Calculated properties

According to ωB97M-V/SMD//B3LYP-D4 with no outer waters, the [Ge(C$_{4}$H$_{3}$O$_{6}$)(OH)$_{3}$]²⁻ dianion in the aqueous phase (trigonal bipyramidal, singlet, ligand bound by 1 alcohol O and 1 carboxyl O, protonated at alcohol O; ligand, in any protonation state: L-tartrate) has an intrinsic atomic orbital (IAO) charge of the Ge atom of 1.71 e, an intrinsic atomic orbital charge on the L-tartrate ligand of -2.19 e, an average intrinsic atomic orbital (IAO) charge per OH ligand of -0.51 e and a most positive IAO partial charge among the hydrogen atoms of 0.404 e.

At the ωB97M-V/SMD//B3LYP-D4 with no outer waters level, [Ge(H$_{2}$PO$_{4}$)(OH)$_{3}$(H$_{2}$O)] in aqueous solution (trigonal bipyramidal, singlet, ligand bound by 1 phosphoryl O, protonated at phosphoryl O ×2; ligand, in any protonation state: phosphate) shows an intrinsic atomic orbital (IAO) charge of the Ge atom of 1.76 e, an IAO-derived net charge of bound H$_{2}$PO$_{4}$ of -0.68 e, an average intrinsic atomic orbital (IAO) charge per OH ligand of -0.44 e, a q$_{IAO}$(H2O ligand) of 0.23 e and a most positive IAO partial charge among the hydrogen atoms of 0.450 e.

According to ωB97M-V/SMD//B3LYP-D4 with no outer waters, aqueous [Ge(HO2)2(OH)3]⁻ (trigonal bipyramidal, singlet, ligand bound by 2 O, protonated at O ×2; ligand, in any protonation state: peroxide) has an intrinsic atomic orbital (IAO) charge of the Ge atom of 1.71 e, an average net charge per HO$_{2}$ ligand from IAO population analysis of -0.61 e, an average intrinsic atomic orbital (IAO) charge per OH ligand of -0.49 e and a most positive IAO partial charge among the hydrogen atoms of 0.422 e.

According to ωB97M-V/SMD//B3LYP-D4 with no outer waters, the [Ge(C$_{2}$O$_{4}$)(OH)$_{4}$]²⁻ dianion in the aqueous phase (octahedral, singlet, ligand bound by 2 carboxyl O; ligand, in any protonation state: oxalate) has an intrinsic atomic orbital (IAO) charge of the Ge atom of 1.67 e, an intrinsic atomic orbital charge on the oxalate ligand of -1.45 e, an average intrinsic atomic orbital (IAO) charge per OH ligand of -0.56 e and a most positive IAO partial charge among the hydrogen atoms of 0.386 e.

According to ωB97M-V/SMD//B3LYP-D4 with no outer waters, [GeCl$_{3}$(OH)$_{2}$]− in water (singlet, trigonal-bipyramidal structure) has an intrinsic atomic orbital (IAO) charge of the Ge atom of 1.34 e, an IAO charge per coordinated Cl (avg.) of -0.47 e, an average intrinsic atomic orbital (IAO) charge per OH ligand of -0.46 e and a most positive IAO partial charge among the hydrogen atoms of 0.401 e.

According to ωB97M-V/SMD//B3LYP-D4 with no outer waters, the [Ge(HO$_{2}$)(OH)$_{5}$]²⁻ dianion in the aqueous phase (octahedral, singlet, ligand bound by 1 O, protonated at O; ligand, in any protonation state: peroxide) has an intrinsic atomic orbital (IAO) charge of the Ge atom of 1.63 e, an IAO-derived net charge of bound HO$_{2}$ of -0.75 e, an average intrinsic atomic orbital (IAO) charge per OH ligand of -0.58 e and a most positive IAO partial charge among the hydrogen atoms of 0.377 e.

At the ωB97M-V/SMD//B3LYP-D4 with no outer waters level, [Ge(C$_{3}$H$_{3}$O$_{4}$)(OH)$_{3}$] in aqueous solution (tetrahedral, singlet, ligand bound by 1 carboxyl O, protonated at carboxyl O; ligand, in any protonation state: malonate) shows an intrinsic atomic orbital (IAO) charge of the Ge atom of 1.81 e, an intrinsic atomic orbital charge on the malonate ligand of -0.51 e, an average intrinsic atomic orbital (IAO) charge per OH ligand of -0.43 e and a most positive IAO partial charge among the hydrogen atoms of 0.434 e.